Ra2YMoO6 [Fm-3m] (+0.75% biaxial strain in the (001) plane) was studied in DFT (PBEsol), where its min. optical phonon freq. at Γ (imag. as negative) equals 82.39 cm⁻¹.